DFT results

hexagonal yttrium disilicide (P6/mmm), dilute P impurity | r²SCAN (remark: it replaces Si) | solution enthalpy at the solid solubility limit 1.46 eV | ΔV on adding the solute 4.4 Å³ per solute atom | strongest solute–vacancy binding energy among neighboring sites 0.17 eV
trigonal Hf1 Mn1 Sb2 (P-3m1), dilute W impurity | r²SCAN (remark: it replaces Mn) | solution enthalpy at the solid solubility limit 1.68 eV | ΔV on adding the solute -2.3 Å³ per solute atom | impurity magnetic moment 1.2 μ_B
Cr2AlC MAX phase (P63/mmc), dilute N solute on C's site | r²SCAN | solution enthalpy at the solid solubility limit 1.54 eV | ΔV on adding the solute 0.3 Å³ per solute atom
B27 titanium monosilicide, dilute Bi impurity | r²SCAN (remark: it replaces Si) | solution enthalpy at the solid solubility limit 2.84 eV | ΔV on adding the solute 14.5 Å³ per solute atom
cubic niobium monoxide (Pm-3m), dilute Hf on the Nb site | r²SCAN | solution enthalpy at the solid solubility limit 1.39 eV | ΔV on adding the solute 2.3 Å³ per solute atom
BaMg2Ge2 (I4/mmm), dilute Rh solute | r²SCAN (remark: it replaces Ge) | solution enthalpy at the solid solubility limit 0.54 eV | ΔV on adding the solute -7.4 Å³ per solute atom